Computed values

With DFT (LDA), we obtain for Mg2Sn5S5Se2 (R3m) (-2.4% biaxial strain in the (10-10) plane) a density of states within about 0.4 eV of the Fermi level of 0.068 states/eV per atom. With DFT (PBEsol), we obtain for SiO2 (silica) (P2_1/c) (-1.5% (100) biaxial strain) an energy relative to the unstrained cell of 0.392 meV/atom and a mean in-plane stress, positive in tension of -0.440 GPa.